## quartz (silica) (space group P3_221, #154), (B_Si + B_Si) complex, charge -1, spin 1/2, about C1 symmetry, nucleus: O with 1 B at 1.44 Å and 1 Si at 1.60 Å, 2.39 Å from the atom with the most spin
r²SCAN on HSE06 geometries results
¹⁷O nuclear quadrupole coupling e²Qq/h: -6.10 MHz
spin density integrated over the atom's Voronoi cell: 0.044 electrons